Simulation summary

SrAg2ZrSn2 [R3m] / MACE-MPA-0 (machine-learned potential) / formation energy: -0.3 eV per atom
ordered W0.25Mo0.75Te2 [Pm] / PET-OMat-S (machine-learned potential) (remark: doubtful: it includes the strain energy of another functional's geometry) / formation energy: -0.2 eV per atom
ordered TlCl0.8I0.2 [P4/mmm] / DFT (PBE) / formation energy: -0.9 eV per atom
monoclinic CoGe [C2/m] / r2SCAN meta-GGA (remark: doubtful: it includes the strain energy of another functional's geometry) / formation energy: -0.1 eV per atom
RuCo2NiSi8 [Pmmm] / r2SCAN meta-GGA / formation energy: -0.4 eV per atom
ordered Zr0.5Hf0.5S2 [P4/mmm] / r2SCAN meta-GGA (remark: doubtful: it includes the strain energy of another functional's geometry) / formation energy: -1.5 eV per atom
AlB5N3Sb3 [C2] / PET-OMat-S+D3(BJ) (machine-learned potential) / formation energy: 0.2 eV per atom
MoReS4 [P-6m2] / r2SCAN meta-GGA (remark: doubtful: it includes the strain energy of another functional's geometry) / formation energy: -0.6 eV per atom
Sn2GeSiO8 [C2/m] / DFT (PBE) (remark: doubtful: it includes the strain energy of another functional's geometry) / formation energy: -1.8 eV per atom
TaNbO5 [I4mm] / AM05 (remark: doubtful: it includes the strain energy of another functional's geometry) / formation energy: -2.6 eV per atom
ordered Hf0.5Zr0.5O2 [P-4m2] / AM05 / formation energy: -3.4 eV per atom
BaCaTi2O6 [P4/mmm] / r2SCAN meta-GGA / formation energy: -3.4 eV per atom
GaAlBN3 [P3m1] / PET-OMat-S (machine-learned potential) / formation energy: -0.8 eV per atom
SnC3O8 [C2] / DFT (PBE) / formation energy: -0.9 eV per atom
HfZrTi2S8 [P3m1] / DFT-LDA (remark: doubtful: it includes the strain energy of another functional's geometry) / formation energy: -1.5 eV per atom
HgZnSSe [P3m1] / DFT-LDA / formation energy: -0.5 eV per atom